Relaxed structures from a DFT study of Ni at the Σ5 (001) twist grain boundary in fcc Cu

They can include metastable forms and reference structures, such as a clean host or a free molecule. Learned potentials proposed many of the starting structures, and made any amorphous part.

A periodic cell (Cu149Ni), relaxed in r2SCAN with the first 20 atoms held:
150
Lattice="5.6536 5.6536 0 -5.6536 5.6536 0 -2.8221 -0.5261 27.4167" pbc="T T T"
Cu 0.778 2.521 0.184
Cu -0.217 4.824 0.183
Cu -3.695 6.005 0.18
Cu 1.959 6.004 0.18
Cu -1.391 6.999 0.187
Cu 4.263 6.999 0.187
Cu 0.778 8.175 0.184
Cu -0.217 10.479 0.183
Cu -1.39 2.632 25.441
Cu -3.695 3.625 25.447
Cu -5.87 4.803 25.442
Cu -0.216 4.804 25.442
Cu -4.876 7.107 25.445
Cu 0.778 7.106 25.445
Cu -1.39 8.286 25.441
Cu -3.695 9.279 25.447
Cu -2.543 0.307 25.665
Cu -2.543 5.96 25.665
Cu -5.37 3.142 27.379
Cu 0.284 3.142 27.379
Cu -0.874 3.118 1.924
Cu -4.217 4.229 1.922
Cu 1.437 4.229 1.922
Cu -1.99 5.345 1.923
Cu 3.664 5.345 1.922
Cu -3.102 7.654 1.924
Cu 2.552 7.654 1.924
Cu -0.874 8.772 1.924
Cu 0.283 0.847 1.985
Cu 0.283 6.5 1.985
Cu -1.422 1.412 3.729
Cu 0.846 2.551 3.729
Cu -2.546 3.674 3.738
Cu 3.108 3.674 3.738
Cu -0.285 4.797 3.728
Cu -3.669 5.934 3.73
Cu 1.984 5.934 3.729
Cu -1.422 7.066 3.729
Cu 0.846 8.205 3.729
Cu -0.285 10.45 3.728
Cu 0.279 0.846 5.515
Cu -0.85 3.108 5.525
Cu -4.244 4.242 5.525
Cu 1.41 4.242 5.525
Cu -1.979 5.368 5.525
Cu 3.674 5.368 5.524
Cu 0.279 6.5 5.515
Cu -3.113 7.632 5.523
Cu 2.54 7.632 5.522
Cu -0.85 8.762 5.525
Cu -1.417 1.41 7.312
Cu 0.843 2.544 7.311
Cu -2.546 3.674 7.314
Cu -0.285 4.806 7.322
Cu -3.68 5.937 7.311
Cu 1.974 5.938 7.312
Cu -1.416 7.063 7.311
Cu 0.844 8.197 7.313
Cu -2.546 9.328 7.314
Cu -0.285 10.46 7.322
Cu -0.853 3.1 9.107
Cu -4.237 4.24 9.108
Cu 1.416 4.24 9.107
Cu -1.99 5.371 9.107
Cu 3.663 5.372 9.108
Cu -5.374 6.509 9.108
Cu 0.28 6.509 9.109
Cu -3.114 7.632 9.097
Cu 2.54 7.632 9.1
Cu -0.852 8.754 9.107
Cu -1.442 1.423 10.917
Cu 0.868 2.535 10.912
Cu -2.558 3.65 10.914
Cu -5.942 4.805 10.851
Cu -0.288 4.805 10.852
Cu -3.669 5.961 10.912
Cu 1.984 5.961 10.916
Cu -1.443 7.077 10.913
Cu 0.869 8.188 10.914
Cu -2.559 9.304 10.913
Cu -4.268 4.308 12.649
Cu 1.386 4.308 12.65
Cu -0.783 3.131 12.652
Cu -1.965 5.302 12.655
Cu 3.689 5.3 12.656
Cu -5.44 6.48 12.652
Cu 0.208 6.479 12.653
Cu -0.783 8.784 12.651
Cu -3.111 1.984 12.878
Cu -3.115 7.64 12.874
Cu -5.936 4.821 14.587
Cu -0.282 4.808 14.6
Cu -1.426 2.503 14.823
Cu -3.602 3.673 14.808
Cu 2.028 3.677 14.82
Cu -2.613 5.979 14.809
Cu 3.043 5.98 14.811
Cu -4.792 7.163 14.811
Cu 0.862 7.155 14.805
Cu -1.447 8.158 14.813
Cu -0.833 0.853 16.542
Ni 0.275 3.15 16.545
Cu -1.943 4.266 16.541
Cu -4.264 5.379 16.538
Cu 1.378 5.372 16.537
Cu -0.844 6.501 16.539
Cu 0.272 8.808 16.539
Cu -1.954 9.93 16.54
Cu -3.115 1.995 16.601
Cu -3.124 7.658 16.6
Cu -1.399 2.567 18.328
Cu -3.675 3.701 18.335
Cu 1.969 3.701 18.33
Cu -5.936 4.827 18.346
Cu -0.281 4.818 18.338
Cu -2.546 5.949 18.332
Cu 3.107 5.949 18.333
Cu -4.817 7.097 18.33
Cu 0.837 7.086 18.335
Cu -1.409 8.22 18.334
Cu -0.85 0.871 20.121
Cu -3.11 1.999 20.11
Cu -5.371 3.13 20.13
Cu 0.283 3.13 20.133
Cu -1.977 4.258 20.12
Cu -4.241 5.394 20.119
Cu 1.411 5.39 20.121
Cu -0.851 6.521 20.12
Cu -3.113 7.654 20.112
Cu -1.98 9.913 20.119
Cu -2.546 0.303 21.898
Cu -1.422 2.563 21.91
Cu -3.667 3.695 21.907
Cu -5.937 4.833 21.91
Cu -0.283 4.833 21.911
Cu -2.546 5.957 21.898
Cu -4.805 7.08 21.909
Cu 0.849 7.08 21.908
Cu -1.422 8.217 21.909
Cu -3.667 9.349 21.909
Cu -5.369 3.129 23.647
Cu 0.284 3.129 23.647
Cu -3.101 1.975 23.708
Cu -1.99 4.285 23.709
Cu -4.215 5.4 23.709
Cu 1.439 5.401 23.71
Cu -6.527 6.512 23.708
Cu -0.873 6.512 23.707
Cu -3.101 7.628 23.709
Cu -1.989 9.938 23.708

A periodic cell (Cu149Ni), relaxed in r2SCAN with the first 20 atoms held:
150
Lattice="5.6536 5.6536 0 -5.6536 5.6536 0 -2.8221 -0.5261 27.4167" pbc="T T T"
Cu 0.778 2.521 0.184
Cu -0.217 4.824 0.183
Cu -3.695 6.005 0.18
Cu 1.959 6.004 0.18
Cu -1.391 6.999 0.187
Cu 4.263 6.999 0.187
Cu 0.778 8.175 0.184
Cu -0.217 10.479 0.183
Cu -1.39 2.632 25.441
Cu -3.695 3.625 25.447
Cu -5.87 4.803 25.442
Cu -0.216 4.804 25.442
Cu -4.876 7.107 25.445
Cu 0.778 7.106 25.445
Cu -1.39 8.286 25.441
Cu -3.695 9.279 25.447
Cu -2.543 0.307 25.665
Cu -2.543 5.96 25.665
Cu -5.37 3.142 27.379
Cu 0.284 3.142 27.379
Cu -0.874 3.118 1.924
Cu -4.217 4.229 1.922
Cu 1.437 4.23 1.922
Cu -1.989 5.346 1.922
Cu 3.664 5.346 1.922
Cu -3.101 7.655 1.924
Cu 2.552 7.655 1.924
Cu -0.874 8.772 1.924
Cu 0.283 0.846 1.985
Cu 0.284 6.5 1.985
Cu -1.422 1.413 3.728
Cu 0.847 2.552 3.728
Cu -2.545 3.675 3.739
Cu 3.109 3.675 3.738
Cu -0.285 4.798 3.728
Cu -3.668 5.934 3.729
Cu 1.986 5.934 3.73
Cu -1.421 7.067 3.729
Cu 0.847 8.206 3.728
Cu -0.285 10.451 3.729
Cu 0.28 0.847 5.514
Cu -0.848 3.109 5.524
Cu -4.242 4.243 5.525
Cu 1.412 4.243 5.524
Cu -1.978 5.37 5.525
Cu 3.676 5.37 5.525
Cu 0.28 6.501 5.514
Cu -3.112 7.633 5.521
Cu 2.542 7.633 5.523
Cu -0.849 8.763 5.524
Cu -1.413 1.412 7.311
Cu 0.846 2.545 7.309
Cu -2.542 3.675 7.315
Cu -0.282 4.806 7.321
Cu -3.68 5.94 7.311
Cu 1.975 5.937 7.312
Cu -1.416 7.065 7.313
Cu 0.845 8.199 7.311
Cu -2.546 9.328 7.313
Cu -0.283 10.463 7.324
Cu -0.841 3.101 9.111
Cu -4.237 4.244 9.105
Cu 1.418 4.234 9.111
Cu -1.988 5.373 9.105
Cu 3.665 5.372 9.105
Cu -5.371 6.519 9.114
Cu 0.282 6.508 9.106
Cu -3.119 7.636 9.102
Cu 2.544 7.635 9.094
Cu -0.852 8.755 9.105
Cu -5.944 4.806 10.844
Cu -0.282 4.797 10.845
Cu -1.432 1.432 10.905
Ni 0.866 2.54 10.9
Cu -2.559 3.657 10.906
Cu -3.672 5.976 10.908
Cu 1.991 5.965 10.907
Cu -1.437 7.074 10.908
Cu 0.871 8.19 10.906
Cu -2.565 9.297 10.907
Cu -0.773 3.13 12.637
Cu -4.269 4.317 12.638
Cu 1.39 4.293 12.627
Cu -1.962 5.302 12.645
Cu 3.693 5.305 12.643
Cu -5.436 6.496 12.631
Cu 0.219 6.475 12.642
Cu -0.782 8.783 12.643
Cu -3.111 1.989 12.863
Cu -3.126 7.641 12.851
Cu -5.941 4.823 14.573
Cu -0.285 4.82 14.578
Cu -1.441 2.499 14.801
Cu -3.609 3.675 14.797
Cu 2.043 3.675 14.797
Cu -2.613 5.978 14.799
Cu 3.038 5.977 14.798
Cu -4.79 7.154 14.794
Cu 0.863 7.155 14.796
Cu -1.444 8.149 14.802
Cu -0.842 0.843 16.531
Cu 0.27 3.152 16.534
Cu -1.957 4.27 16.535
Cu -4.269 5.381 16.529
Cu 1.385 5.38 16.532
Cu -0.841 6.497 16.535
Cu 0.27 8.807 16.531
Cu -1.958 9.923 16.533
Cu -3.115 1.998 16.595
Cu -3.116 7.652 16.594
Cu -1.408 2.564 18.333
Cu -3.679 3.702 18.332
Cu 1.975 3.701 18.333
Cu -5.938 4.825 18.341
Cu -0.284 4.824 18.343
Cu -2.548 5.949 18.331
Cu 3.107 5.948 18.33
Cu -4.818 7.086 18.333
Cu 0.837 7.087 18.333
Cu -1.408 8.219 18.332
Cu -0.852 0.868 20.121
Cu -3.113 1.998 20.111
Cu -5.372 3.129 20.129
Cu 0.282 3.128 20.131
Cu -1.98 4.259 20.12
Cu -4.243 5.39 20.121
Cu 1.412 5.391 20.121
Cu -0.852 6.522 20.121
Cu -3.113 7.652 20.111
Cu -1.979 9.912 20.12
Cu -2.547 0.303 21.899
Cu -1.423 2.563 21.909
Cu -3.668 3.694 21.908
Cu -5.938 4.832 21.91
Cu -0.284 4.833 21.91
Cu -2.547 5.956 21.9
Cu -4.806 7.079 21.909
Cu 0.848 7.08 21.909
Cu -1.423 8.216 21.909
Cu -3.667 9.348 21.909
Cu -5.37 3.129 23.647
Cu 0.284 3.129 23.647
Cu -3.101 1.974 23.709
Cu -1.99 4.284 23.708
Cu -4.216 5.4 23.71
Cu 1.438 5.4 23.71
Cu -6.527 6.512 23.707
Cu -0.873 6.512 23.708
Cu -3.101 7.628 23.709
Cu -1.99 9.938 23.709

A periodic cell (Cu149Ni), relaxed in r2SCAN with the first 20 atoms held:
150
Lattice="5.6536 5.6536 0 -5.6536 5.6536 0 -2.8221 -0.5261 27.4167" pbc="T T T"
Cu 0.778 2.521 0.184
Cu -0.217 4.824 0.183
Cu -3.695 6.005 0.18
Cu 1.959 6.004 0.18
Cu -1.391 6.999 0.187
Cu 4.263 6.999 0.187
Cu 0.778 8.175 0.184
Cu -0.217 10.479 0.183
Cu -1.39 2.632 25.441
Cu -3.695 3.625 25.447
Cu -5.87 4.803 25.442
Cu -0.216 4.804 25.442
Cu -4.876 7.107 25.445
Cu 0.778 7.106 25.445
Cu -1.39 8.286 25.441
Cu -3.695 9.279 25.447
Cu -2.543 0.307 25.665
Cu -2.543 5.96 25.665
Cu -5.37 3.142 27.379
Cu 0.284 3.142 27.379
Cu -0.874 3.118 1.924
Cu -4.217 4.23 1.921
Cu 1.436 4.23 1.922
Cu -1.99 5.346 1.922
Cu 3.664 5.346 1.922
Cu -3.102 7.656 1.924
Cu 2.552 7.655 1.924
Cu -0.874 8.772 1.924
Cu 0.283 0.847 1.986
Cu 0.283 6.5 1.986
Cu -1.422 1.414 3.729
Cu 0.846 2.553 3.729
Cu -2.546 3.675 3.739
Cu 3.107 3.675 3.739
Cu -0.286 4.798 3.728
Cu -3.669 5.935 3.729
Cu 1.984 5.935 3.729
Cu -1.423 7.067 3.728
Cu 0.846 8.206 3.729
Cu -0.285 10.452 3.728
Cu 0.279 0.848 5.514
Cu -0.85 3.11 5.525
Cu -4.243 4.244 5.524
Cu 1.41 4.244 5.524
Cu -1.979 5.371 5.525
Cu 3.674 5.37 5.525
Cu 0.278 6.502 5.514
Cu -3.114 7.634 5.522
Cu 2.54 7.634 5.523
Cu -0.85 8.764 5.525
Cu -1.416 1.413 7.311
Cu 0.844 2.547 7.312
Cu -2.547 3.677 7.314
Cu -0.286 4.809 7.322
Cu -3.681 5.94 7.312
Cu 1.973 5.94 7.311
Cu -1.417 7.067 7.313
Cu 0.843 8.2 7.311
Cu -2.547 9.33 7.314
Cu -0.285 10.462 7.321
Cu -0.852 3.104 9.107
Cu -4.238 4.244 9.108
Cu 1.416 4.243 9.108
Cu -1.992 5.375 9.108
Cu 3.663 5.375 9.106
Cu -5.374 6.513 9.108
Cu 0.279 6.513 9.108
Cu -3.114 7.635 9.099
Cu 2.54 7.635 9.097
Cu -0.853 8.758 9.107
Cu -1.442 1.427 10.913
Cu 0.868 2.539 10.915
Cu -2.559 3.654 10.911
Cu -5.943 4.811 10.851
Cu -0.29 4.81 10.851
Cu -3.67 5.965 10.916
Cu 1.984 5.965 10.913
Cu -1.444 7.081 10.916
Cu 0.868 8.191 10.91
Cu -2.558 9.308 10.913
Cu -4.269 4.311 12.649
Cu 1.385 4.314 12.649
Cu -0.787 3.136 12.652
Cu -1.966 5.305 12.655
Cu 3.687 5.306 12.655
Cu -5.444 6.486 12.654
Cu 0.209 6.486 12.652
Cu -0.782 8.792 12.651
Cu -3.113 1.985 12.874
Cu -3.116 7.642 12.878
Cu -5.941 4.834 14.6
Cu -0.288 4.82 14.587
Cu -1.435 2.489 14.817
Cu -3.606 3.673 14.808
Cu 2.045 3.672 14.809
Cu -2.618 5.979 14.811
Cu 3.06 5.976 14.821
Cu -4.8 7.148 14.816
Cu 0.874 7.147 14.807
Cu -1.434 8.15 14.811
Ni -0.841 0.847 16.544
Cu 0.266 3.144 16.542
Cu -1.959 4.271 16.541
Cu -4.28 5.385 16.538
Cu 1.385 5.375 16.538
Cu -0.839 6.495 16.539
Cu 0.277 8.803 16.538
Cu -1.947 9.932 16.54
Cu -3.102 1.992 16.6
Cu -3.111 7.656 16.601
Cu -1.405 2.555 18.329
Cu -3.677 3.7 18.334
Cu 1.978 3.701 18.335
Cu -5.938 4.831 18.338
Cu -0.284 4.822 18.346
Cu -2.547 5.949 18.333
Cu 3.116 5.949 18.328
Cu -4.823 7.084 18.328
Cu 0.841 7.085 18.335
Cu -1.405 8.219 18.335
Cu -0.85 0.868 20.124
Cu -3.11 1.997 20.112
Cu -5.37 3.131 20.129
Cu 0.283 3.127 20.131
Cu -1.978 4.255 20.119
Cu -4.242 5.391 20.12
Cu 1.415 5.39 20.12
Cu -0.85 6.522 20.121
Cu -3.114 7.651 20.11
Cu -1.977 9.913 20.12
Cu -2.546 0.302 21.9
Cu -1.422 2.562 21.909
Cu -3.667 3.694 21.908
Cu -5.937 4.832 21.911
Cu -0.283 4.833 21.91
Cu -2.545 5.956 21.898
Cu -4.805 7.079 21.909
Cu 0.849 7.079 21.908
Cu -1.422 8.216 21.908
Cu -3.666 9.347 21.908
Cu -5.369 3.129 23.646
Cu 0.284 3.129 23.647
Cu -3.101 1.974 23.709
Cu -1.989 4.283 23.708
Cu -4.214 5.4 23.71
Cu 1.439 5.399 23.709
Cu -6.526 6.512 23.708
Cu -0.873 6.512 23.708
Cu -3.101 7.628 23.708
Cu -1.99 9.938 23.709

A periodic cell (Cu149Ni), relaxed in r2SCAN with the first 20 atoms held:
150
Lattice="5.6536 5.6536 0 -5.6536 5.6536 0 -2.8221 -0.5261 27.4167" pbc="T T T"
Cu 0.778 2.521 0.184
Cu -0.217 4.824 0.183
Cu -3.695 6.005 0.18
Cu 1.959 6.004 0.18
Cu -1.391 6.999 0.187
Cu 4.263 6.999 0.187
Cu 0.778 8.175 0.184
Cu -0.217 10.479 0.183
Cu -1.39 2.632 25.441
Cu -3.695 3.625 25.447
Cu -5.87 4.803 25.442
Cu -0.216 4.804 25.442
Cu -4.876 7.107 25.445
Cu 0.778 7.106 25.445
Cu -1.39 8.286 25.441
Cu -3.695 9.279 25.447
Cu -2.543 0.307 25.665
Cu -2.543 5.96 25.665
Cu -5.37 3.142 27.379
Cu 0.284 3.142 27.379
Cu -0.875 3.118 1.924
Cu -4.217 4.23 1.922
Cu 1.436 4.229 1.922
Cu -1.99 5.346 1.923
Cu 3.664 5.346 1.922
Cu -3.102 7.655 1.924
Cu 2.551 7.655 1.924
Cu -0.875 8.772 1.923
Cu 0.283 0.847 1.986
Cu 0.283 6.5 1.985
Cu -1.423 1.413 3.729
Cu 0.846 2.552 3.729
Cu -2.547 3.674 3.738
Cu 3.107 3.675 3.738
Cu -0.286 4.797 3.728
Cu -3.67 5.935 3.73
Cu 1.984 5.934 3.729
Cu -1.423 7.067 3.729
Cu 0.846 8.206 3.729
Cu -0.286 10.451 3.728
Cu 0.278 0.847 5.514
Cu -0.851 3.109 5.524
Cu -4.244 4.243 5.525
Cu 1.41 4.243 5.525
Cu -1.98 5.369 5.525
Cu 3.673 5.37 5.525
Cu 0.278 6.5 5.514
Cu -3.114 7.633 5.523
Cu 2.539 7.633 5.523
Cu -0.85 8.763 5.525
Cu -1.418 1.412 7.311
Cu 0.842 2.545 7.311
Cu -2.548 3.675 7.315
Cu -0.286 4.807 7.322
Cu -3.682 5.938 7.311
Cu 1.972 5.939 7.312
Cu -1.417 7.065 7.311
Cu 0.843 8.198 7.312
Cu -2.547 9.329 7.314
Cu -0.286 10.461 7.322
Cu -0.854 3.102 9.108
Cu -4.239 4.24 9.108
Cu 1.415 4.241 9.107
Cu -1.992 5.373 9.107
Cu 3.662 5.374 9.107
Cu -5.376 6.51 9.108
Cu 0.278 6.511 9.11
Cu -3.114 7.634 9.096
Cu 2.539 7.633 9.1
Cu -0.853 8.756 9.107
Cu -1.444 1.425 10.917
Cu 0.868 2.535 10.911
Cu -2.56 3.652 10.914
Cu -5.945 4.807 10.852
Cu -0.291 4.807 10.851
Cu -3.671 5.962 10.911
Cu 1.982 5.962 10.916
Cu -1.445 7.079 10.915
Cu 0.867 8.19 10.914
Cu -2.559 9.307 10.911
Cu -4.272 4.312 12.648
Cu 1.384 4.307 12.649
Cu -0.783 3.133 12.653
Cu -1.968 5.303 12.654
Cu 3.687 5.304 12.656
Cu -5.444 6.482 12.653
Cu 0.207 6.482 12.653
Cu -0.786 8.786 12.653
Cu -3.115 1.984 12.878
Cu -3.113 7.639 12.873
Cu -5.954 4.818 14.599
Cu -0.284 4.817 14.587
Cu -1.441 2.49 14.813
Cu -3.609 3.679 14.807
Cu 2.054 3.678 14.813
Cu -2.605 5.984 14.811
Cu 3.048 5.965 14.821
Cu -4.787 7.156 14.806
Cu 0.869 7.154 14.807
Cu -1.437 8.166 14.823
Cu -0.843 0.829 16.539
Cu 0.27 3.149 16.539
Cu -1.955 4.269 16.54
Cu -4.263 5.386 16.538
Cu 1.396 5.375 16.541
Cu -0.833 6.495 16.539
Cu 0.263 8.815 16.538
Ni -1.96 9.919 16.545
Cu -3.116 2 16.601
Cu -3.107 7.663 16.6
Cu -1.407 2.562 18.334
Cu -3.678 3.702 18.335
Cu 1.986 3.703 18.329
Cu -5.943 4.822 18.338
Cu -0.281 4.823 18.346
Cu 3.111 5.94 18.325
Cu -2.544 5.951 18.333
Cu -4.815 7.087 18.334
Cu 0.839 7.088 18.335
Cu -1.406 8.225 18.329
Cu -0.851 0.867 20.121
Cu -3.11 1.996 20.11
Cu -5.371 3.13 20.131
Cu 0.286 3.129 20.129
Cu -1.978 4.258 20.12
Cu -4.243 5.39 20.119
Cu 1.415 5.39 20.121
Cu -0.85 6.524 20.12
Cu -3.11 7.653 20.112
Cu -1.977 9.912 20.123
Cu -2.545 0.303 21.9
Cu -1.421 2.563 21.908
Cu -3.666 3.694 21.908
Cu -5.936 4.833 21.911
Cu -0.283 4.832 21.909
Cu -2.545 5.956 21.898
Cu -4.805 7.079 21.908
Cu 0.849 7.079 21.908
Cu -1.422 8.216 21.91
Cu -3.666 9.348 21.909
Cu -5.369 3.129 23.647
Cu 0.284 3.129 23.646
Cu -3.101 1.974 23.708
Cu -1.989 4.285 23.709
Cu -4.215 5.4 23.709
Cu 1.438 5.4 23.71
Cu -6.526 6.512 23.708
Cu -0.872 6.512 23.707
Cu -3.101 7.627 23.709
Cu -1.989 9.938 23.709

A slab (Cu149Ni), relaxed in r2SCAN with the first 20 atoms held:
150
Lattice="5.6536 5.6536 0 -5.6536 5.6536 0 0 0 38.16" pbc="T T F"
Cu 0.785 1.468 17.111
Cu -1.386 2.646 17.111
Cu 1.963 3.638 17.111
Cu -0.207 4.817 17.111
Cu 0.785 7.121 17.111
Cu -1.386 8.3 17.111
Cu 1.963 9.292 17.111
Cu -0.207 10.47 17.111
Cu -2.538 5.969 17.332
Cu 3.116 5.969 17.332
Cu 0.289 3.142 19.046
Cu 0.289 8.796 19.046
Cu -3.035 4.294 19.266
Cu 2.619 4.294 19.266
Cu -0.863 5.473 19.266
Cu 4.791 5.473 19.266
Cu -4.213 6.466 19.266
Cu 1.441 6.465 19.266
Cu -2.042 7.644 19.266
Cu 3.612 7.644 19.266
Cu 0.855 1.446 6.488
Cu -1.407 2.576 6.488
Cu -3.669 3.708 6.488
Cu 1.985 3.708 6.488
Cu -0.277 4.838 6.488
Cu -2.538 5.969 6.488
Cu 3.116 5.969 6.488
Cu 0.854 7.099 6.488
Cu -1.407 8.23 6.488
Cu -0.277 10.492 6.488
Cu -0.842 0.881 8.22
Cu 0.289 3.142 8.219
Cu -1.972 4.272 8.22
Cu 3.681 4.272 8.219
Cu -4.234 5.403 8.22
Cu 1.419 5.403 8.22
Cu -0.842 6.535 8.22
Cu -3.104 7.665 8.22
Cu 2.55 7.665 8.22
Cu 0.289 8.796 8.219
Cu 0.853 1.447 10.013
Cu -1.407 2.578 10.013
Cu -3.669 3.706 10.013
Cu 1.984 3.707 10.013
Cu -0.276 4.838 10.013
Cu -2.538 5.969 10.011
Cu 3.116 5.969 10.011
Cu 0.853 7.1 10.013
Cu -1.407 8.231 10.013
Cu -0.276 10.491 10.013
Cu -0.842 0.882 11.796
Cu 0.289 3.142 11.807
Cu -1.971 4.273 11.797
Cu 3.683 4.273 11.797
Cu -4.234 5.402 11.796
Cu 1.42 5.402 11.796
Cu -0.842 6.536 11.796
Cu -3.105 7.665 11.797
Cu 2.549 7.665 11.797
Cu 0.289 8.796 11.807
Cu 0.854 1.438 13.582
Cu -1.415 2.576 13.582
Cu -3.661 3.708 13.582
Cu 1.993 3.708 13.582
Cu -0.277 4.846 13.583
Cu -2.538 5.969 13.572
Cu 3.116 5.969 13.573
Cu 0.854 7.092 13.583
Cu -1.415 8.23 13.582
Cu -0.277 10.5 13.583
Cu 0.289 3.142 15.317
Cu 0.289 8.796 15.318
Cu -0.867 0.871 15.381
Cu -1.982 4.298 15.381
Cu 3.671 4.298 15.381
Cu -4.209 5.413 15.381
Cu 1.445 5.413 15.381
Cu -0.867 6.525 15.381
Cu -3.094 7.64 15.38
Cu 2.56 7.64 15.381
Cu -0.267 1.471 21.001
Cu 1.96 2.587 21.002
Cu -1.383 3.698 21.001
Cu -4.809 4.813 21.001
Cu 0.845 4.814 21.002
Cu -0.267 7.124 21.002
Cu 1.96 8.24 21.002
Cu -1.383 9.352 21.001
Cu -2.538 5.969 21.064
Cu 3.115 5.969 21.065
Cu -1.972 2.02 22.805
Cu 0.288 3.143 22.812
Cu -3.104 4.265 22.802
Cu 2.55 4.265 22.805
Cu -0.834 5.403 22.804
Cu 4.82 5.403 22.802
Cu -4.242 6.535 22.802
Cu 1.411 6.535 22.803
Cu -1.972 7.673 22.802
Cu 0.288 8.796 22.814
Cu -0.278 1.447 24.594
Cu 1.985 2.575 24.594
Cu -1.407 3.709 24.596
Cu -4.798 4.839 24.594
Cu 0.855 4.838 24.595
Cu -2.538 5.969 24.583
Cu 3.116 5.969 24.584
Cu -0.278 7.1 24.595
Cu 1.985 8.23 24.595
Cu -1.407 9.363 24.596
Cu -1.972 2.011 26.383
Cu 0.29 3.14 26.382
Cu -3.103 4.276 26.381
Cu 2.551 4.272 26.383
Cu -0.845 5.406 26.383
Cu 4.813 5.407 26.381
Cu -4.233 6.534 26.379
Cu 1.421 6.534 26.378
Cu -1.976 7.663 26.381
Cu 0.289 8.799 26.385
Cu -0.267 1.444 28.179
Cu 1.983 2.568 28.179
Cu -1.407 3.708 28.17
Cu -4.797 4.849 28.178
Cu 0.856 4.838 28.169
Cu -2.547 5.972 28.18
Cu 3.117 5.971 28.171
Cu -0.278 7.099 28.169
Cu 1.984 8.232 28.169
Cu -1.407 9.362 28.17
Cu -1.977 2.017 29.965
Cu 0.295 3.135 29.96
Cu -3.11 4.282 29.96
Cu 2.555 4.278 29.965
Cu -0.837 5.399 29.965
Cu 4.821 5.409 29.96
Ni -4.234 6.535 29.977
Cu 1.419 6.535 29.965
Cu -1.981 7.66 29.96
Cu 0.284 8.792 29.965
Cu -0.269 1.449 31.683
Cu 1.987 2.571 31.684
Cu -1.407 3.708 31.695
Cu -4.802 4.845 31.684
Cu 0.858 4.835 31.697
Cu -2.544 5.967 31.682
Cu 3.12 5.974 31.697
Cu -0.28 7.096 31.697
Cu 1.981 8.235 31.697
Cu -1.407 9.361 31.694
